| crystal | case | method | remark | result |
|---|---|---|---|---|
| N on O's site in amorphous In-Ga oxide (In:Ga = 1:5) | at an O site originally bonded to Ga at 1.91 Å, Ga at 2.06 Å, Ga at 2.07 Å, In at 2.33 Å | HISS | a learned potential made the glass; not checked against measurements, and a related check on crystals missed; a single hole may be bound too weakly; one site in one model | effective correlation energy U -0.39 eV |
| interstitial oxygen in amorphous InGaZnO4 quenched at 3 K/ps | at a site where it rests at charge 0 as a peroxide ion, with O bonded to Ga at 2.06 Å, In at 2.37 Å, In at 2.44 Å, and O bonded to Ga at 1.86 Å, In at 2.44 Å | HISS | a learned potential made the glass; not checked against measurements, and a related check on crystals missed; a single hole may be bound too weakly; one site in one model; includes a lasting rearrangement of the glass | effective correlation energy U -0.92 eV |
| a-In-Ga-Zn-O (In:Ga:Zn = 3:1:2) containing an O_i defect | at a site where it rests at charge 0 as a peroxide ion, with O bonded to Ga at 1.95 Å, Zn at 2.38 Å, and O bonded to Zn at 1.98 Å, In at 2.40 Å, In at 2.50 Å | r2SCAN | a learned potential made the glass; not checked against measurements, and a related check on crystals missed; a single hole may be bound too weakly; one site in one model; includes a lasting rearrangement of the glass | effective correlation energy U -0.50 eV |
| near-interface oxygen vacancy in a-Al2O3/a-SiO2 | 3-coordinated site (all Al) in amorphous Al2O3, 2.6 Å away from interface 1 | TASK | one site in one model; not converged with the cell's size; the same calculation in HSE06 missed its lab check | effective correlation energy U (charge -1) -0.78 eV |
| H interstitial close to the Si(110)/SiO2 interface | d = 0.0 Å into Si from interface 2, O-bonded (1) for q = +1, Si-bonded (1) for q = -1 | r2SCAN | one site in one model; a charge may be bound only by the small cell; its depth differs with its charge; the same calculation in HSE06 missed its lab check | effective correlation energy U (charge 0) -0.36 eV |
| C_i near the SiO2/4H-SiC interface, polar (0001) and (000-1) faces | 4.2 Å into the 4H-SiC from interface 1, the Si face, (0001), of 4H-SiC against SiO2, bonded to 1 C + 2 Si at charge +2, bonded to 1 C + 3 Si at charge -2 | r2SCAN | one site in one model; a lower state of another sort isn't counted; the same calculation in HSE06 missed its lab check | effective correlation energy U (charge +1) 0.75 eV |
| N on O's site in amorphous In-Ga oxide (In:Ga = 3:1) | at an O site originally bonded to In at 2.13 Å, In at 2.21 Å, In at 2.31 Å, In at 2.64 Å | HSE06 (relaxed in HSE06) | a learned potential made the glass; not checked against measurements, and a related check on crystals missed; one site in one model | effective correlation energy U 0.55 eV |
| a-In-Ga-Zn-O (In:Ga:Zn = 2:3:1) containing an O_i defect | at a site where it rests at charge 0 as a peroxide ion, with O bonded to Ga at 1.91 Å, In at 2.13 Å, and O bonded to Zn at 2.05 Å, In at 2.25 Å, In at 2.62 Å | HSE06 (relaxed in HSE06) | a learned potential made the glass; not checked against measurements, and a related check on crystals missed; one site in one model | effective correlation energy U -0.64 eV |